Simulation summary

DFT-r2SCAN run on cubic CoAl31 (211) [Pm-3m, cubic], ISPIN = 1 finished: E_surf = 1.10 J/m²
DFT-r2SCAN run on rhombohedral Mn3CoSi4 (01-12) [R3, rhombohedral] finished: E_surf = 1.78 J/m²
r2SCAN+rVV10 run on KSbTe2 [R-3m], (10-11) surface finished: E_surf = 0.31 J/m²
DFT-r2SCAN run on cubic Y2HgTl (111) [Fm-3m, cubic] finished: E_surf = 0.98 J/m²
r2SCAN+rVV10 run on Cu2ZnSnTe3Se [P1], (203) surface finished: E_surf = 0.54 J/m²
r2SCAN+rVV10 run on monoclinic AgAlSeS (20-1) [Cc, monoclinic] finished: E_surf = 0.62 J/m²
DFT-PBEsol run on orthorhombic HoGaO3 (140) [Pnma, orthorhombic] finished: E_surf = 1.51 J/m²
DFT-r2SCAN run on LaRhAs [I41md], (105) surface finished: E_surf = 1.19 J/m²